According to r²SCAN, Ti7MnAl24 [P4/mmm] has a bulk elastic modulus of 112 GPa.

According to r²SCAN, Ir6NiGe14 [Im-3m, no. 229] has an E_f of -0.15 eV per atom.